BaPbHgO$_{2}$Br$_{2}$ (#8), (010) face, d$_{slab}$ = 6.2 Å
functional: GGA-PBEsol
EA: 2.67 eV

Y$_{2}$Rh$_{3}$Ge (#166), Si atom occupying a Ge lattice site (Si$_\text{Ge}$), substitution level 1/4
functional: GGA-PBEsol
electronic DOS in a window of about ±0.4 eV centered on the Fermi energy: 0.527 states/eV per atom

Zr4Ag3 (I4/mmm), (100) surface, 8.4 Å film
functional: GGA-PBEsol
electronic DOS in a window of about ±0.2 eV centered on the Fermi energy: 1.062 states/eV per atom

SrIn$_{2}$I$_{4}$ (#12), (100) face, d$_{slab}$ = 6.1 Å
functional: PBEsol+D3(BJ)
remark: doubtful: it includes the strain energy of another functional's geometry
E$_{surf}$: 0.15 J m⁻²

Sr$_{2}$ZnGa$_{2}$ (#12), neutral Ga vacancy (V$_\text{Ga}$) (9-fold site), 30-atom supercell
functional: HSE
electronic DOS in a window of about ±0.4 eV centered on the Fermi energy: 0.497 states/eV per atom

orthorhombic silicon(IV) sulfide, Cu atom occupying a Si lattice site (Cu$_\text{Si}$), substitution level 1/12
functional: r2SCANh
theoretical largest eigenvalue gap in the neighborhood of the Fermi level: 2.667 eV
total magnetic moment per cell: 1 μB
max. atomic spin moment m$_{s}$: 0.183 μB

Mg$_{2}$Cd$_{2}$ZnTe$_{5}$ (#8), Sb atom occupying a Te lattice site (Sb$_\text{Te}$) (site 1 of 5), substitution level 1/15
functional: r2SCAN+D3(BJ)-ATM
remark: doubtful: the moment doesn't fit the electron count, so bands are partly filled on this k-mesh
total magnetic moment per cell: 0.556 μB
max. atomic spin moment m$_{s}$: 0.158 μB

Mg$_{3}$CdZn$_{2}$S$_{6}$ (#8), neutral Zn on the Mg site (Zn$_\text{Mg}$) (site 3 of 3), relative to the pure elements, supercell of 36 atoms
functional: GGA-PBEsol
energy of formation: 1.19 eV

La$_{2}$ScTe$_{2}$S$_{2}$ (#139)
functional: r²SCAN
a: 4.838 Å
unit-cell parameter c: 16.47 Å

Na$_{2}$HgSnSe$_{4}$ (#82), (100) face, d$_{slab}$ = 10.1 Å
functional: TM
EA: 3.56 eV

IrAsTe (#31)
functional: PET-OMat-S+D3(BJ) (machine-learned potential)
remark: without LO-TO splitting
top zone-centre optical mode: 272 cm^-1

LiVF6 (C2/m), neutral F vacancy (site 1 of 2), 32-atom cell
functional: HSEsol
theoretical largest eigenvalue gap in the neighborhood of the Fermi level: 2.551 eV
theoretical electronic gap between occupied and empty levels: 1.138 eV
total magnetic moment per cell: 1 μB
max. atomic spin moment m$_{s}$: 0.790 μB

Pt2S3 (R-3m), neutral S vacancy (site 1 of 3), 30-atom cell
functional: HSE06+D3(BJ)
electronic DOS in a window of about ±0.4 eV centered on the Fermi energy: 0.210 states/eV per atom

InGa$_{2}$AlAs$_{4}$ (#121), neutral As vacancy (V$_\text{As}$), 32-atom supercell
functional: GGA-PBEsol
remark: doubtful
total magnetic moment per cell: 0.398 μB
max. atomic spin moment m$_{s}$: 0.039 μB

Mg3Cd2HgTe6 (Cm), neutral Te vacancy (site 6 of 6), 36-atom cell, from the pure elements
functional: DFT-LDA
remark: doubtful: it includes the strain energy of another functional's geometry
energy of formation: 3.38 eV

LaNiO$_{3}$ (#167)
functional: optPBE-vdW
electronic DOS in a window of about ±0.4 eV centered on the Fermi energy: 0.351 states/eV per atom